Calculations on Ca_{Ga}–C_{O} in monoclinic gallium(III) oxide (charge 0, spin 1/2, on the O site with 3 Ga at a mean 1.91 Å and the Ga site with 6 O at a mean 2.00 Å, about C1 symmetry, nucleus: Ca with 5 O at 2.16 to 2.34 Å and 1 C at 2.58 Å, part of the defect, 2.58 Å from the atom with the most spin) with r2SCAN on HSE06 geometries yield a quadrupole coupling eQVzz/h of ⁴³Ca of -5.41 MHz and a net spin on the atom (in its Voronoi cell) of 0.038 electrons. Calculations on Ca on Ga's site next to Mn on Ga's site in wurtzite GaN [P63mc] (charge 0, spin 3/2, about Cs symmetry, nucleus: Ca with 4 N at 2.21 to 2.29 Å, part of the defect, 3.17 Å from the atom with the most spin) with DD-PBE0 on HSE06 geometries yield a quadrupole coupling eQVzz/h of ⁴³Ca of -1.51 MHz and a net spin on the atom (in its Voronoi cell) of 0.003 electrons.